We ran hybrid DFT (HSE06) on tetragonal palladium monoselenide (PdSe) (P42/mbc, tetragonal) and found that its magnetization M is 0.00 Bohr magnetons per atom. We ran HSE06+D3 on hexagonal W3B2S9 (P-62m, hexagonal) and found that its magnetization M is 0.00 Bohr magnetons per atom. We ran DFT (r2SCAN) on monoclinic Ta5Hg (C2/m, monoclinic) and found that its magnetization M is 0.00 Bohr magnetons per atom. When hexagonal CaPt5 (P6/mmm, hexagonal) is calculated with DFT (r2SCAN), the magnetization M is 0.00 Bohr magnetons per atom. When tetragonal CsYIr4Ge2Si2 (P4/mmm, tetragonal) is calculated with DFT (r2SCAN), the magnetization M is 0.00 Bohr magnetons per atom. We ran DFT (r2SCAN) on orthorhombic Rh3Pd5Zn6Te (Pmm2, orthorhombic) and found that its magnetization M is 0.00 Bohr magnetons per atom. When orthorhombic disilicon dinitride oxide (Si2ON2) (Imm2, orthorhombic) is calculated with DFT (r2SCAN), the magnetization M is 0.00 Bohr magnetons per atom. We ran r2SCAN+rVV10 on Li5AgAs2 (I-42d) and found that its magnetization M is 0.00 Bohr magnetons per atom. We ran DFT (r2SCAN) on tetragonal Hf4MoGe3 (I4/mcm, tetragonal) and found that its magnetization M is 0.00 Bohr magnetons per atom. We ran DFT (r2SCAN) on Ba2TiO4 (Fmm2) and found that its magnetization M is 0.00 Bohr magnetons per atom. We ran DFT (r2SCAN) on rhombohedral Zr6In2C5 (R-3m, rhombohedral) and found that its magnetization M is 0.00 Bohr magnetons per atom. When monoclinic Ac5Rh2O12 (C2/m, monoclinic) is calculated with DFT (r2SCAN) (remark: the magnetic order is undecided), the magnetization M is 0.16 Bohr magnetons per atom. We ran DFT (r2SCAN) on orthorhombic Rh2PtIn3 (Immm, orthorhombic) and found that its magnetization M is 0.00 Bohr magnetons per atom. When tetragonal Si39C41 (P-42m, tetragonal) is calculated with DFT (r2SCAN), the magnetization M is 0.00 Bohr magnetons per atom. We ran DFT (r2SCAN) on tetragonal Zn3BeAl8O16 (P-4m2, tetragonal) and found that its magnetization M is 0.00 Bohr magnetons per atom. When trigonal Si15BC16 (P3m1, trigonal) is calculated with r2SCANh, the magnetization M is 0.00 Bohr magnetons per atom. We ran r2SCAN+D4 on rhombohedral scandium sesquitelluride (Sc2Te3) (R-3m, rhombohedral) and found that its magnetization M is 0.00 Bohr magnetons per atom. We ran r2SCAN+rVV10 on cubic thallium hexachlorohafnate (Tl2HfCl6) (Fm-3m, cubic) and found that its magnetization M is 0.00 Bohr magnetons per atom. We ran DFT (r2SCAN) on rhombohedral Sc15VFeRu8Pt7 (R3m, rhombohedral) (remark: the magnetic order is undecided) and found that its magnetization M is 0.02 Bohr magnetons per atom. When orthorhombic Zn3TaN4 (Pmn21, orthorhombic) is calculated with DFT (r2SCAN), the magnetization M is 0.12 Bohr magnetons per atom. When monoclinic CoTi3TaO10 (C2/m, monoclinic) is calculated with DFT (r2SCAN), the magnetization M is 0.00 Bohr magnetons per atom. We ran DFT (r2SCAN) on SrCa2GeS4 (P21/c) and found that its magnetization M is 0.00 Bohr magnetons per atom. When tetragonal CaLa2Sb2 (P4/mbm, tetragonal) is calculated with r2SCAN+rVV10, the magnetization M is 0.00 Bohr magnetons per atom. When tetragonal Ag2BiCu4O8 (I4/mmm, tetragonal) is calculated with DFT (r2SCAN), the magnetization M is 0.07 Bohr magnetons per atom.